Calculated properties

formula & symmetry & system & method & remark & substitutional energy [eV] \\
\hline
chalcostibite CuSbS2 & Pnma & In substituting for Cu, 1 in 8 & DFT-PBEsol & - & 1.0 \\
monoclinic InGa$_3$P$_3$As & Cm, No. 8 & Sb$_{\mathrm{P}}$ defect (site 2 of 4), 1 of 12 replaced & r2SCAN+SOC & doubtful: it includes the strain energy of another functional's geometry & 0.9 \\